With r²SCAN, we obtain for ZrW$_{2}$AlC$_{2}$ (space group P6$_{3}$/mmc, hexagonal) a theoretical density of 10.80 g/cm^3, an energy relative to competing phases of 88 meV atom⁻¹, a cohesive energy of 7.10 eV/atom and a density of states at the Fermi level of 0.54 per eV per atom.

Calculations on tungsten mononitride (10$\bar{1}$0) (P$\bar{6}$m2) grown on calcium selenide (100) (Fm$\bar{3}$m) with r²SCAN+rVV10 yield a shortest nearest-neighbour distance across the interface of 3.18 Å and a dipole potential step across the interface of 1.14 eV.

Calculations on ZrSe2 on WS2 with r²SCAN+rVV10 with HSE06 band edges (remark: this method failed a lab check: barrier for holes) yield a valence band offset (WS$_{2}$ relative to ZrSe$_{2}$) of 0.117 eV.

Calculations on the PtCoO$_{2}$(01$\bar{1}$2) (R$\bar{3}$m)/gallium oxide (100) (C2/m) interface with r²SCAN+rVV10 with HSE06 band edges (remark: this method failed a lab check: a barrier's change between two metals on one substrate) yield a Φ$_{Bn}$ of 0.789 eV and a Φ$_{Bp}$ of 3.38 eV.

With r²SCAN, we obtain for Hf$_{2}$Te (space group C2/m, monoclinic) an elastic shear modulus of 42 GPa and a Young's modulus of elasticity of 109 GPa.

Calculations on nickel tungstate (010) (P2/c) grown on zinc tungstate (010) (P2/c) with r²SCAN+rVV10 yield an interface separation energy of 1.17 J/m2, a shortest nearest-neighbour distance across the interface of 2.24 Å and a dipole potential step across the interface of 0.243 eV.

Calculations on lithium antimonide (111) (Fm$\bar{3}$m) grown on SiC$_{2}$N$_{4}$(111) (Pn$\bar{3}$m) with r²SCAN+rVV10 yield an interface separation energy of 0.945 J/m2, a shortest nearest-neighbour distance across the interface of 1.94 Å and a dipole potential step across the interface of -0.881 eV.

With r²SCAN+rVV10 with HSE06 band edges, we obtain for the V$_{3}$B$_{4}$(001) (Immm)/barium iodide (100) (Pnma) interface (remark: this method failed a lab check: a barrier's change between two metals on one substrate) a Φ$_{Bn}$ of 0.905 eV and a Φ$_{Bp}$ of 2.99 eV.

With r²SCAN+rVV10, we obtain for a molybdenum(110)/polar orthorhombic hafnia-type zirconia(210) stack an interfacial spacing d of 1.89 Å.

With r²SCAN+rVV10, we obtain for iron(111) (Im$\bar{3}$m) grown on gallium arsenide (111)B (F$\bar{4}$3m), lattice match 3 a shortest nearest-neighbour distance across the interface of 2.36 Å and a dipole potential step across the interface of -1.41 eV.

Calculations on Cr(110) on MgTiO3(10−14) (ilmenite structure) with r²SCAN+rVV10 (remark: this method failed a lab check: a work of adhesion's change between two substrates) yield a work of interfacial separation per unit area of 1.94 J/m2, a metal–substrate work of adhesion W$_{a}$ (not exceeding 2σ_metal) of 1.94 J/m2 and an equilibrium wetting angle θ$_{eq}$ of 112 deg.

Calculations on the calcium monosilicide/hafnium silicate interface with r²SCAN (remark: a learned potential made the glass) yield a work function of the separated electrode of 2.70 eV and an unrelaxed W$_{sep}$ of 2.13 J/m2.

Calculations on strontium fluoride (110) (Fm$\bar{3}$m) grown on cesium fluoride (110) (Fm$\bar{3}$m), lattice match 3 with r²SCAN+rVV10 yield an interface separation energy of 0.930 J/m2, a shortest nearest-neighbour distance across the interface of 2.36 Å and a dipole potential step across the interface of 0.183 eV.

With r²SCAN+rVV10 with HSE06 band edges, we obtain for the zinc sulfide (100) (F$\bar{4}$3m)/copper cadmium tin sulfide (001) (I$\bar{4}$2m) interface, lattice match 2 a valence band offset (ZnS relative to Cu$_{2}$CdSnS$_{4}$) of -0.167 eV and a conduction band offset (ZnS relative to Cu$_{2}$CdSnS$_{4}$) of 2.17 eV.

With HSE06 + spin-orbit coupling, we obtain for Al0.8125Ga0.1875N/GaN on Al0.5Ga0.5N(0001) (remark: this method failed a lab check: barrier for holes) a valence band offset (Al$_{0.8125}$Ga$_{0.1875}$N relative to GaN) of -0.594 eV.

With HSE06 + spin-orbit coupling, we obtain for the interface of Al$_{0.625}$Ga$_{0.375}$P$_{0.375}$Sb$_{0.625}$ with indium phosphide, pseudomorphic on InP(001) a conduction band offset (InP relative to Al$_{0.625}$Ga$_{0.375}$P$_{0.375}$Sb$_{0.625}$) of -0.557 eV, a valence band offset (Al$_{0.625}$Ga$_{0.375}$P$_{0.375}$Sb$_{0.625}$ relative to InP) of 0.573 eV, a theoretical E$_{g}$(Al$_{0.625}$Ga$_{0.375}$P$_{0.375}$Sb$_{0.625}$) of 1.37 eV and a theoretical E$_{g}$(InP) of 1.38 eV.